| Compound | Symmetry | System | Functional | Remark | Log10 of the vacancies per host atom needed to trap half of the O (100 °C) | Log10 of the vacancies per host atom needed to trap half of the O (400 °C) | Log10 of the vacancies per host atom needed to trap half of the O (800 °C) |
|---|---|---|---|---|---|---|---|
| TiAl3 | I4/mmm | O trapped at a vacancy of Al, the lowest of the inequivalent Al sites | r²SCAN+rVV10 on rescaled r²SCAN geometries | not checked against measurements | -19.0 | -10.8 | -7.0 |